Simulation summary

Q: What does DFT (r2SCAN) give for Ga6 Sc1 Zn1 (Cmmm)?
A: The mean Bader charge (Sc) is 1.43 e, the mean Bader charge (Zn) is -0.08 e and the mean Bader charge (Ga) is -0.23 e.

Task: estimate the r2SCAN+rVV10 result for Cl4 Nb1 O1 Tl1 (C2).
Answer: mean Bader charge (Tl) 0.79 e, mean Bader charge (Nb) 2.59 e, mean Bader charge (O) -1.04 e and mean Bader charge (Cl) -0.58 e

Q: What does DFT (r2SCAN) give for Ca3Ag6In5 (Immm)?
A: The mean Bader charge (Ca) is 1.41 e, the mean Bader charge (Ag) is -0.57 e and the mean Bader charge (In) is -0.16 e.

Q: What does DFT (r2SCAN) give for In1 Mg1 Sc6 (P4/mmm)?
A: The mean Bader charge (Sc) is 0.50 e, the mean Bader charge (Mg) is -0.54 e and the mean Bader charge (In) is -2.47 e.